formula, space group, system, method, remark, substitution energy [eV]
Bi4As2S3, P-3m1, "tellurium substituting for sulfur (3-fold site), 1 out of 12", DFT-LDA, doubtful: it includes the strain energy of another functional's geometry, 0.35
InGa2AlAs4, Pm, "Ge substituting for Ga (site 2 of 2), 1 in 8", DFT (PBEsol), doubtful, 0.99
TaPd6Bi, P4/mmm, "cadmium substituting for palladium (next to 8 Pd and 4 Ta), 1 out of 24", r2SCAN+SOC, doubtful: it includes the strain energy of another functional's geometry, 1.15
Sr4N2HBr, R-3m, "sulfur substituting for nitrogen, 1 out of 8", SevenNet-0 (machine-learned potential), -, -2.37
Mg6SiO8, Fm-3m, "Al substituting for Mg, 1 in 12", vdW-DF3-opt1, -, 2.94
La2IrGe3, Fmmm, "iron substituting for iridium, 1 out of 4", HSE06 hybrid DFT, doubtful, 1.56
Pt2Ge, P31m, "Sb substituting for Pt (10-fold site), 1 in 18", BEEF-vdW, -, 1.19
Ti4Co7Ge6, Im-3m, "vanadium substituting for germanium, 1 out of 12", PET-OMAD-S (machine-learned potential), -, 1.21